DFT results

Within DD-r²SCAN, tin substituting for yttrium (Sn_Y) in cubic Y₂O₃ (6-coordinate Y site, mean Y–O bond length 2.28 Å, spin-only moments 0 μB (charge -1) and 1 μB (charge -2)) (remark: one charge is never the lowest (negative U)) is found to have an E(-/2-) - E_VBM of 6.10 eV and an E_CBM - E(-/2-) of 0.72 eV.
Within DD-r²SCAN, a complex of a bismuth substitutional and carbon at an interstitial site (Bi_Si–Cᵢ) in diamond cubic Si (spin magnetic moments of 1 and 0 μB in charge states 0 and -1, respectively) is found to have an acceptor ionization energy (0/-) of 0.80 eV and an E_CBM - E(0/-) of 0.35 eV.
Within r²SCAN with HSE06 band edges, rhenium substituting for zinc (Re_Zn) in ordered inverse spinel Zn₂SnO₄ in P4₁22 (at the 4a Wyckoff position with 6 O nearest neighbours, average distance 2.13 Å) (remark: spin-orbit coupling matters here, and is left out; less sure for a partly filled d or f shell; an unsure finite-size correction; the host's gap may be too narrow) is found to have an E(4+/3+) - E_VBM of 0.62 eV, an E_CBM - E(4+/3+) of 2.65 eV, an E(3+/2+) - E_VBM of 1.11 eV and an E_CBM - E(3+/2+) of 2.16 eV.
Within HSE06, titanium at an interstitial site (Tiᵢ) in HfZrO₄ in P1̄ (ordered phase of the alloy) (remark: a lower state may be missing; less sure for a partly filled d or f shell; a charge may not be stable; the host's gap may be too narrow; this method missed its lab check) is found to have an acceptor ionization energy (0/-) of 4.87 eV and an E_CBM - E(0/-) of 0.57 eV.
Within r2SCAN, an oxygen monovacancy (V_O) in rutile GeO₂ in P4₂/mnm (spin magnetic moments of 0 and 1 μB in charge states +2 and +1, respectively) (remark: one charge is never the lowest (negative U); this method missed its lab check) is found to have an E(2+/+) - E_VBM of 1.71 eV and an E_CBM - E(2+/+) of 0.80 eV.
Interstitial Au in cubic La2O3 in Ia-3 was studied in HSE06 (remark: a lower state may be missing; spin-orbit coupling matters here, and is left out; the carriers may be the host's own; less sure for a partly filled d or f shell; r2SCAN misplaces the host's 4f levels; the host's gap may be too narrow; the guest may have taken a host atom's site; this method missed its lab check), where its E(+/-) - E_VBM equals 3.12 eV and its E_CBM - E(+/-) equals 1.82 eV.
Within DD-RSH-CAM, carbon substituting for oxygen (C_O) in Aurivillius-phase SrBi₂Ta₂O₉ in Cmc2₁ (lattice site of multiplicity 8 and Wyckoff letter b, bonded to 1 Ta, bond lengths averaging 1.89 Å) (remark: an unsure finite-size correction) is found to have an E(6+/2-) - E_VBM of 3.60 eV and an E_CBM - E(6+/2-) of 0.83 eV.
Within HSE06, a complex of aluminum substituting for silicon and a silicon monovacancy (Al_Si–V_Si) in 4H-SiC in P6₃mc (hk configuration on Si sites, total magnetic moment 2 μ_B for q = -1 and 3 μ_B for q = -2) (remark: the same atoms are lower as another defect; the spin is unsure; may be a broken-symmetry spin state; the pair isn't bound at some charges) is found to have an E(-/2-) - E_VBM of 1.70 eV and an E_CBM - E(-/2-) of 1.44 eV.